Calculated properties

r2SCAN predicts that MgAs2O6 (P63/mcm) (at 600 K) has a median phonon mean free path for heat conduction of 13 nm, a median group speed of heat-conducting phonon modes of 4.7 km/s and a median relaxation time τ of the heat carriers of 2.7 ps.
r2SCAN gives BaSiTeO6 (P-31c) (at 300 K) a median phonon mean free path for heat conduction of 28 nm, a median group speed of heat-conducting phonon modes of 2.8 km/s and a median relaxation time τ of the heat carriers of 12 ps.